We ran hybrid DFT (HSE06) on neutral Cu_In in Pd2CuIn (I4/mmm) (32-atom cell) and found that its average DOS within approximately ±0.4 eV of the Fermi level is 0.204 states/eV per atom.
When Ge_Cu (site 1 of 2) in luzonite (Cu3AsS4) (1 in 12) is calculated with r2SCAN-L, the average DOS within approximately ±0.4 eV of the Fermi level is 0.331 states/eV per atom.
When Si substituting for Bi (next to 6 Cu) in AuCu5Sn4Bi2 (P3m1) (1 in 6) is calculated with DFT (r2SCAN), the average DOS within approximately ±0.4 eV of the Fermi level is 0.376 states/eV per atom.
When Sn substituting for Sb (site 2 of 2) in Sc5Sb4Bi (Immm) (12.5% Sn) is calculated with hybrid DFT (HSE06), the average DOS within approximately ±0.4 eV of the Fermi level is 0.162 states/eV per atom.
We ran DFT (r2SCAN) on Zr_La in LaRuFeSi2 (I-4m2) (1 in 5) and found that its average DOS within approximately ±0.4 eV of the Fermi level is 0.624 states/eV per atom.
We ran vdW-DF-cx on F_O (4-fold site) in FeCu3O6 (Cmmm) (1 in 18) (remark: not the ground state) and found that its average DOS within approximately ±0.4 eV of the Fermi level is 0.586 states/eV per atom, its degree of spin polarisation around EF is 16.82 %, its net magnetic moment of the simulation cell (spin only) is 8.453 μ_B and its highest spin moment of any atom is 3.686 μ_B.
We ran DFT (PBEsol) on La2Pd3AgP4 (P-4m2) and found that its average DOS within approximately ±0.4 eV of the Fermi level is 0.325 states/eV per atom.
When Mn substituting for Mg (8-fold site) in Mg4Sc5Au (P4/mmm) (1 in 16) is calculated with hybrid DFT (HSE06), the average DOS within approximately ±0.4 eV of the Fermi level is 0.597 states/eV per atom.
When Ta8Rh2GaSn (P422) is calculated with r2SCAN+rVV10, the average DOS within approximately ±0.4 eV of the Fermi level is 0.811 states/eV per atom.
When TiCuAl (I4mm) is calculated with vdW-DF-C09, the average DOS within approximately ±0.4 eV of the Fermi level is 0.705 states/eV per atom.
When Cr6PdRh (Pm-3) is calculated with LDA (VWN), the average DOS within approximately ±0.4 eV of the Fermi level is 1.323 states/eV per atom.
We ran DFT (r2SCAN) on CaLa4Ag5 (P4/mmm) and found that its average DOS within approximately ±0.4 eV of the Fermi level is 0.871 states/eV per atom.
We ran DFT (PBEsol) on neutral La_Ag in SrLa2Ag2Al7 (C2/m) (36-atom cell) and found that its average DOS within approximately ±0.4 eV of the Fermi level is 0.462 states/eV per atom.
We ran DFT (PBEsol) on Ti_Nb in δ′-NbN (1 in 18) and found that its average DOS within approximately ±0.4 eV of the Fermi level is 0.245 states/eV per atom.
We ran MS-B86bl on TiW2NbSe8 (P-6m2) and found that its average DOS within approximately ±0.4 eV of the Fermi level is 0.330 states/eV per atom.
When Zn_Sn (site 3 of 3) in Mg6Sn5Bi (C2/m) (1 in 10) is calculated with DFT (PBEsol), the average DOS within approximately ±0.4 eV of the Fermi level is 0.395 states/eV per atom.
When neutral v_N (next to 3 Nb and 3 Ta) in Ta3Nb2N5 (P-6m2) (40-atom cell) is calculated with r2SCAN-L, the average DOS within approximately ±0.4 eV of the Fermi level is 0.184 states/eV per atom.
When Pd3Sn2S2 (I2_13) is calculated with DFT (LDA), the average DOS within approximately ±0.4 eV of the Fermi level is 0.354 states/eV per atom.
We ran DFT (LDA) on Pb_Ir in A15 Mo3Ir (25% Pb) and found that its average DOS within approximately ±0.4 eV of the Fermi level is 0.915 states/eV per atom.
When SnSi7C2 (Cm) is calculated with r2SCAN+SOC, the average DOS within approximately ±0.4 eV of the Fermi level is 0.043 states/eV per atom.
We ran DFT (PBEsol) on neutral Ta_Al in TaZnAl2 (P4/mmm) (32-atom cell) and found that its average DOS within approximately ±0.4 eV of the Fermi level is 0.411 states/eV per atom.
When neutral v_Zr (site 2 of 2) in Zr4AuSnC2 (P-6m2) (32-atom cell) is calculated with DFT (PBEsol), the average DOS within approximately ±0.4 eV of the Fermi level is 0.482 states/eV per atom.
We ran optB88-vdW on a neutral Pt vacancy (next to 4 Cu and 8 Pt) in Pt6CuIn (P4/mmm) (32-atom cell) (remark: doubtful: the average over energy may be far from the value at the Fermi level itself, and can even change the other way) and found that its average DOS within approximately ±0.4 eV of the Fermi level is 0.840 states/eV per atom.
When Ta_Ca in CaPd2Ga3 (P6/mmm) (1 in 6) is calculated with r2SCAN+SOC, the average DOS within approximately ±0.4 eV of the Fermi level is 0.377 states/eV per atom.
When CoFe3Ni8 (Fmmm) is calculated with DFT (PBEsol), the average DOS within approximately ±0.4 eV of the Fermi level is 0.933 states/eV per atom, the degree of spin polarisation around EF is -52.92 % and the highest spin moment of any atom is 2.780 μ_B.
When a neutral Cu-on-Pt antisite in Co3PtCu4 (P2/m) (32-atom cell) is calculated with r2SCAN+rVV10, the average DOS within approximately ±0.4 eV of the Fermi level is 0.631 states/eV per atom, the degree of spin polarisation around EF is -55.96 %, the net magnetic moment of the simulation cell (spin only) is 23.23 μ_B and the highest spin moment of any atom is 2.004 μ_B.
When Au_Pd (site 2 of 3) in Lu3Pd4 (R-3) (1 in 16) is calculated with r2SCAN+D3(BJ)-ATM+SOC, the average DOS within approximately ±0.4 eV of the Fermi level is 0.467 states/eV per atom.
When neutral In_i in Ni3In7 (Im-3m) (40-atom cell) is calculated with DFT (PBEsol), the average DOS within approximately ±0.4 eV of the Fermi level is 0.269 states/eV per atom.
When Au3InGaSb (P2_1/m) is calculated with rev-vdW-DF2, the average DOS within approximately ±0.4 eV of the Fermi level is 0.395 states/eV per atom.
We ran HSE06+D3(BJ) on P substituting for Se (site 1 of 3) in Nb2Mo2S5Se3 (P1) (1 in 6) (remark: doubtful: the cells may differ in a second way, such as a distortion that only some of them made, so their differences needn't come from the stated change) and found that its average DOS within approximately ±0.4 eV of the Fermi level is 0.292 states/eV per atom.
We ran DFT (PBEsol) on Ta4V4Pd (Cm) and found that its average DOS within approximately ±0.4 eV of the Fermi level is 1.015 states/eV per atom and its mixing enthalpy with respect to I4/mmm Ta8Pd and I4/mmm V8Pd is 31.93 meV/atom.
We ran DFT (LDA) on Sn_Cu in CaCuO2 (P4/mmm) (12.5% Sn) and found that its average DOS within approximately ±0.4 eV of the Fermi level is 0.116 states/eV per atom.